We ran r2SCAN+SOC on Ag2ZnBr4 (space group I-4) and found that its direction-averaged hole mass mh (harmonic mean) is 1.377 m_0.